First-principles data

Calculations on interstitial O atom in the vicinity of the a-HfO₂/a-In₂O₃ interface (at a depth of 0.3 Å in amorphous HfO₂ from interface 2, bonded to 1 Hf + 2 O for q = +2 and to 3 Hf for q = -2) with HISS (remark: one site in one model; the same calculation in HSE06 missed its lab check) yield a thermodynamic charge-state transition energy (+2/0) measured from the valence band top of amorphous In₂O₃ of 1.04 eV.